DFT results

Crystal & Symmetry & Case & Theory & Remark & Result \\
\hline
Pd₃Si & #62 & r2SCAN structure, axes c < a < b & LAK + Boltzmann transport with a constant mean free path & the same calculation in r2SCAN missed its lab check & low-field ordinary Hall constant at 295 K for a field applied along the a direction (positive if hole-like) 7.35 ×10⁻¹⁰ m³/C; weak-field ordinary Hall coefficient at 295 K with the magnetic field along the b axis -11.9 ×10⁻¹⁰ m³/C; ordinary Hall resistivity per unit field ρH/B at 295 K for weak B along c (negative for electron-like conduction) 6.32 ×10⁻¹⁰ m³/C; ordinary ⟨RH⟩ (295 K, B → 0, orientation average) 0.583 ×10⁻¹⁰ m³/C \\
CsRh2As2 & I4/mmm & r2SCAN structure & r2SCAN + Boltzmann transport with a constant relaxation time & this method missed its lab check on Hall coefficients for a constant mean free path; so anisotropic that a polycrystal's value can lie far from the mean & low-field ordinary Hall constant at 295 K for a field applied along the a direction (positive if hole-like) -4.36 ×10⁻¹⁰ m³/C; ordinary Hall resistivity per unit field ρH/B at 295 K for weak B along c (negative for electron-like conduction) -6.18 ×10⁻¹⁰ m³/C; ordinary ⟨RH⟩ (295 K, B → 0, orientation average) -4.97 ×10⁻¹⁰ m³/C \\
Chevrel phase LuMo₆S₈ & - & r2SCAN structure & r2SCAN + Boltzmann transport with a constant relaxation time & this method missed its lab check on Hall coefficients for a constant mean free path; so anisotropic that a polycrystal's value can lie far from the mean & low-field ordinary Hall constant at 295 K for a field applied along the a direction (positive if hole-like) 13.9 ×10⁻¹⁰ m³/C; ordinary Hall resistivity per unit field ρH/B at 295 K for weak B along c (negative for electron-like conduction) 53.1 ×10⁻¹⁰ m³/C; ordinary ⟨RH⟩ (295 K, B → 0, orientation average) 27.0 ×10⁻¹⁰ m³/C \\
antiperovskite La₃PbC & - & r2SCAN structure & r2SCAN + Boltzmann transport with a constant mean free path & this method missed its lab check & ordinary RH (295 K, B → 0) -8.33 ×10⁻¹⁰ m³/C \\
YNi₂B₂ & #15 & r2SCAN structure, axes b < c < a & r2SCAN + Boltzmann transport with a constant mean free path & this method missed its lab check; the bands' parts of the mean Hall coefficient nearly cancel, so unequal scattering could change even its sign; so anisotropic that a polycrystal's value can lie far from the mean & ordinary ⟨RH⟩ (295 K, B → 0, orientation average) 0.532 ×10⁻¹⁰ m³/C \\
CsCl-type YAg & - & r2SCAN structure & LAK + Boltzmann transport with a constant mean free path & the same calculation in r2SCAN missed its lab check & ordinary RH (295 K, B → 0) 1.02 ×10⁻¹⁰ m³/C \\
Heusler Ni₂CuSb & - & r2SCAN structure & PBEsol + Boltzmann transport with a constant mean free path & the same calculation in r2SCAN missed its lab check; the lattice has imaginary phonons at 295 K in one or more functionals & ordinary RH (295 K, B → 0) 0.548 ×10⁻¹⁰ m³/C \\
Sc₂RuIn & #123 & r2SCAN structure & HSE06 + Boltzmann transport with a constant relaxation time & the same calculation in r2SCAN missed its lab check on Hall coefficients for a constant mean free path & low-field ordinary Hall constant at 295 K for a field applied along the a direction (positive if hole-like) 2.49 ×10⁻¹⁰ m³/C; ordinary Hall resistivity per unit field ρH/B at 295 K for weak B along c (negative for electron-like conduction) 6.20 ×10⁻¹⁰ m³/C; ordinary ⟨RH⟩ (295 K, B → 0, orientation average) 3.72 ×10⁻¹⁰ m³/C \\
Pd₅Pb₃ & #15 & r2SCAN structure, axes c < b < a & PBEsol + Boltzmann transport with a constant mean free path & the same calculation in r2SCAN missed its lab check & ordinary ⟨RH⟩ (295 K, B → 0, orientation average) 0.057 ×10⁻¹⁰ m³/C \\
Lu₅Si₃ & #193 & r2SCAN structure & HSE06 + Boltzmann transport with a constant relaxation time & the same calculation in r2SCAN missed its lab check on Hall coefficients for a constant mean free path & low-field ordinary Hall constant at 295 K for a field applied along the a direction (positive if hole-like) -14.7 ×10⁻¹⁰ m³/C; ordinary Hall resistivity per unit field ρH/B at 295 K for weak B along c (negative for electron-like conduction) -28.0 ×10⁻¹⁰ m³/C; ordinary ⟨RH⟩ (295 K, B → 0, orientation average) -19.1 ×10⁻¹⁰ m³/C \\
Sn₄As₃ & #166 & r2SCAN structure & r2SCAN+SOC + Boltzmann transport with a constant mean free path & the same calculation in r2SCAN missed its lab check; without dispersion, so weakly bound layers or chains may lie too far apart; the mean Hall coefficient's sign depends on the scattering that is assumed & low-field ordinary Hall constant at 295 K for a field applied along the a direction (positive if hole-like) 2.86 ×10⁻¹⁰ m³/C; ordinary Hall resistivity per unit field ρH/B at 295 K for weak B along c (negative for electron-like conduction) 2.96 ×10⁻¹⁰ m³/C; ordinary ⟨RH⟩ (295 K, B → 0, orientation average) 2.89 ×10⁻¹⁰ m³/C \\
BiPdTe & P213 & r2SCAN structure & r2SCAN+SOC + Boltzmann transport with a constant relaxation time & the same calculation in r2SCAN missed its lab check on Hall coefficients for a constant mean free path; without dispersion, so weakly bound layers or chains may lie too far apart; the mean Hall coefficient's sign depends on the scattering that is assumed & ordinary RH (295 K, B → 0) -1.54 ×10⁻¹⁰ m³/C \\
Ir₂Al₉ & #14 & r2SCAN structure, axes a < b < c & r2SCAN+SOC + Boltzmann transport with a constant mean free path & the same calculation in r2SCAN missed its lab check; a component's sign depends on the scattering that is assumed & ordinary ⟨RH⟩ (295 K, B → 0, orientation average) 2.12 ×10⁻¹⁰ m³/C \\
YNi₃Ga₂ & #191 & r2SCAN structure & r2SCAN+SOC + Boltzmann transport with a constant relaxation time & the same calculation in r2SCAN missed its lab check on Hall coefficients for a constant mean free path; the mean Hall coefficient's sign depends on the scattering that is assumed; so anisotropic that a polycrystal's value can lie far from the mean & low-field ordinary Hall constant at 295 K for a field applied along the a direction (positive if hole-like) -0.260 ×10⁻¹⁰ m³/C; ordinary Hall resistivity per unit field ρH/B at 295 K for weak B along c (negative for electron-like conduction) 0.896 ×10⁻¹⁰ m³/C; ordinary ⟨RH⟩ (295 K, B → 0, orientation average) 0.125 ×10⁻¹⁰ m³/C \\
NaCl-type ScSe & - & r2SCAN structure & r2SCAN+SOC + Boltzmann transport with a constant relaxation time & the same calculation in r2SCAN missed its lab check on Hall coefficients for a constant mean free path; the lattice has imaginary phonons at 295 K in one or more functionals & ordinary RH (295 K, B → 0) -2.00 ×10⁻¹⁰ m³/C \\
La₂Rh₂Cd & #127 & r2SCAN structure & HSE06 + Boltzmann transport with a constant mean free path & the same calculation in r2SCAN missed its lab check & low-field ordinary Hall constant at 295 K for a field applied along the a direction (positive if hole-like) -1.91 ×10⁻¹⁰ m³/C; ordinary Hall resistivity per unit field ρH/B at 295 K for weak B along c (negative for electron-like conduction) -6.38 ×10⁻¹⁰ m³/C; ordinary ⟨RH⟩ (295 K, B → 0, orientation average) -3.40 ×10⁻¹⁰ m³/C \\
ScPtIn & #189 & r2SCAN structure & PBEsol + Boltzmann transport with a constant mean free path & the same calculation in r2SCAN missed its lab check; so anisotropic that a polycrystal's value can lie far from the mean & low-field ordinary Hall constant at 295 K for a field applied along the a direction (positive if hole-like) 2.17 ×10⁻¹⁰ m³/C; ordinary Hall resistivity per unit field ρH/B at 295 K for weak B along c (negative for electron-like conduction) 9.40 ×10⁻¹⁰ m³/C; ordinary ⟨RH⟩ (295 K, B → 0, orientation average) 4.58 ×10⁻¹⁰ m³/C \\
KGa & #62 & r2SCAN structure, axes b < c < a & PBEsol + Boltzmann transport with a constant mean free path & the same calculation in r2SCAN missed its lab check; the mean Hall coefficient's sign depends on the scattering that is assumed; may not be converged; so anisotropic that a polycrystal's value can lie far from the mean & low-field ordinary Hall constant at 295 K for a field applied along the a direction (positive if hole-like) 4.10 ×10⁻¹⁰ m³/C; weak-field ordinary Hall coefficient at 295 K with the magnetic field along the b axis -181 ×10⁻¹⁰ m³/C; ordinary Hall resistivity per unit field ρH/B at 295 K for weak B along c (negative for electron-like conduction) 17.3 ×10⁻¹⁰ m³/C; ordinary ⟨RH⟩ (295 K, B → 0, orientation average) -53.2 ×10⁻¹⁰ m³/C \\
T2-Mo₅SiB₂ & - & r2SCAN structure & HSE06 + Boltzmann transport with a constant mean free path & the same calculation in r2SCAN missed its lab check & low-field ordinary Hall constant at 295 K for a field applied along the a direction (positive if hole-like) -0.019 ×10⁻¹⁰ m³/C; ordinary Hall resistivity per unit field ρH/B at 295 K for weak B along c (negative for electron-like conduction) -0.879 ×10⁻¹⁰ m³/C; ordinary ⟨RH⟩ (295 K, B → 0, orientation average) -0.306 ×10⁻¹⁰ m³/C \\
TaTe₄ & #124 & r2SCAN structure & LAK + Boltzmann transport with a constant relaxation time & the same calculation in r2SCAN missed its lab check on Hall coefficients for a constant mean free path; without dispersion, so weakly bound layers or chains may lie too far apart; so anisotropic that a polycrystal's value can lie far from the mean & low-field ordinary Hall constant at 295 K for a field applied along the a direction (positive if hole-like) -6.40 ×10⁻¹⁰ m³/C; ordinary Hall resistivity per unit field ρH/B at 295 K for weak B along c (negative for electron-like conduction) -33.2 ×10⁻¹⁰ m³/C; ordinary ⟨RH⟩ (295 K, B → 0, orientation average) -15.3 ×10⁻¹⁰ m³/C \\
LaNiSi & I41md & r2SCAN structure & HSE06 + Boltzmann transport with a constant relaxation time & the same calculation in r2SCAN missed its lab check on Hall coefficients for a constant mean free path; a component's sign depends on the scattering that is assumed & low-field ordinary Hall constant at 295 K for a field applied along the a direction (positive if hole-like) 4.90 ×10⁻¹⁰ m³/C; ordinary Hall resistivity per unit field ρH/B at 295 K for weak B along c (negative for electron-like conduction) 0.784 ×10⁻¹⁰ m³/C; ordinary ⟨RH⟩ (295 K, B → 0, orientation average) 3.53 ×10⁻¹⁰ m³/C \\
LaNi₂Sn₂ & #139 & r2SCAN structure & r2SCAN + Boltzmann transport with a constant mean free path & this method missed its lab check & low-field ordinary Hall constant at 295 K for a field applied along the a direction (positive if hole-like) 2.51 ×10⁻¹⁰ m³/C; ordinary Hall resistivity per unit field ρH/B at 295 K for weak B along c (negative for electron-like conduction) 0.024 ×10⁻¹⁰ m³/C; ordinary ⟨RH⟩ (295 K, B → 0, orientation average) 1.68 ×10⁻¹⁰ m³/C \\
Heusler ScPd₂Sn & - & r2SCAN structure & r2SCAN + Boltzmann transport with a constant mean free path & this method missed its lab check & ordinary RH (295 K, B → 0) 3.83 ×10⁻¹⁰ m³/C \\
Y₂CuGe₆ & #38 & r2SCAN structure, axes b < a < c & PBEsol + Boltzmann transport with a constant mean free path & the same calculation in r2SCAN missed its lab check & low-field ordinary Hall constant at 295 K for a field applied along the a direction (positive if hole-like) 4.14 ×10⁻¹⁰ m³/C; weak-field ordinary Hall coefficient at 295 K with the magnetic field along the b axis 10.1 ×10⁻¹⁰ m³/C; ordinary Hall resistivity per unit field ρH/B at 295 K for weak B along c (negative for electron-like conduction) 6.47 ×10⁻¹⁰ m³/C; ordinary ⟨RH⟩ (295 K, B → 0, orientation average) 6.92 ×10⁻¹⁰ m³/C \\